GGA-PBEsol predicts that a Ta3WNi2N(111) slab (Fd-3m) (no spin) has a surface energy of 2.99 J/m².
r²SCAN predicts that a T2-MgAl2C2(01-12) slab has a surface energy of 1.75 J/m².
HSE gives Gd8AgGa7O24 (P-1) (remark: the magnetic order is undecided) a largest atomic moment of 6.88 μB, a magnetisation of 0.00 T and a lead of parallel spins over the best other order of -1 meV per magnetic atom.
r²SCAN gives Li2CuVS4 (I-42m) a shear modulus of 15 GPa and a Young's modulus of 40 GPa.
r²SCAN gives chalcopyrite BeSnP2 a density of 3.96 g/cm³, an energy above competing phases of 4 meV/atom and a cohesive energy of 3.75 eV/atom.
r2SCAN+rVV10 gives a HgVO3(011) slab (P-1) a surface energy of 0.41 J/m².
r²SCAN gives S4O11 (P2_1) a bulk modulus of 7 GPa.
HSE gives PbCu12Be5Ge6Se24 (C2) a theoretical band gap of 1.12 eV.
r²SCAN predicts that the (100) surface of CaYPd6B (F-43m) has a surface energy of 1.57 J/m².
r2SCAN+rVV10 gives InTaS2 (P-6m2) a net moment of 0.00 μB per atom.
HSE06, as a correction to r2SCAN+U+rVV10 gives a nickel(II) orthosilicate(100) slab (Fd-3m) an ionisation energy by HSE06 of 8.10 eV and an electron affinity by HSE06 at the most stable face of 3.16 eV.
HSE predicts that In7Te10 (R32) has a complexity factor of the holes in HSE06 of 0.9, a hole mass in HSE06, in the lightest direction of 1.12 mₑ, a hole mass in HSE06, in the heaviest direction of 2.76 mₑ, a least vertical distance from the holes' band to the next, near its edge, in HSE06 of 0.03 eV, an assured complexity factor of the holes in HSE06 of 0.9 and an assured density-of-states mass of the holes in HSE06 of 1.72 mₑ.
r²SCAN gives Cu2Nb4O11 (P1) a shear modulus of 69 GPa and a Young's modulus of 178 GPa.
r²SCAN predicts that Sc6Hf3C6Sb2 (P-31m) has an energy of formation of -0.90 eV per atom.
r2SCAN+rVV10 predicts that an AgCd2GaSe2S2(010) slab (Cm) has a surface energy of 0.35 J/m².
r2SCAN+rVV10 gives CsOH·3H2O (P2_1/c) an energy of formation of -1.22 eV per atom.